Simulation summary

Zr6Cr (R-3) / PET-OMat-S (machine-learned potential) / K0 85 GPa
VMoPd8 (P4/m) / SevenNet-0 (machine-learned potential) / K0 177 GPa
TiRu6Si5 (Cmmm) / DFT-PBEsol / K0 272 GPa
YNi3B2 (P6/mmm) / SevenNet-0 (machine-learned potential) / K0 181 GPa
Sc4CSeS2 (P-1) / PET-OMAD-S (machine-learned potential) / K0 109 GPa
Ba2Cu2Cd2Te5 (P1), ordering with P1 symmetry, 59% of pairs unlike / SevenNet-l3i5 (machine-learned potential) / K0 30 GPa
IrRuNi4Al6 (I4mm) / PET-OMat-S (machine-learned potential) / K0 175 GPa
Lu3O4I (P4/mmm), on the lattice of Lu3O4At / DFT (r2SCAN) / K0 54 GPa
LiCoC2O6 (R-3) / PET-OMat-S (machine-learned potential) / K0 77 GPa
SeOI2 (P21/m), at the lattice parameters of SOI2 / rev-vdW-DF2 / K0 16 GPa
Ag3BrI2 (Imm2) / DFT-PBEsol / K0 35 GPa
Sc2RuAu (Fm-3m), at the lattice parameters of Sc2RuPd / DFT-PBEsol / K0 172 GPa
B2 NiHf (Pm-3m) / MACE-MPA-0 (machine-learned potential) / K0 139 GPa
CuIn3Sb2S2 (P-4m2) / PET-OMAD-S (machine-learned potential) / K0 53 GPa
TiPdNi2Ge2 (P4mm) / DFT (r2SCAN) / K0 160 GPa
Mg3Hg3Se5Te (P3m1), on the lattice of Cd3Hg3Se5Te / MACE-MPA-0 (machine-learned potential) / K0 31 GPa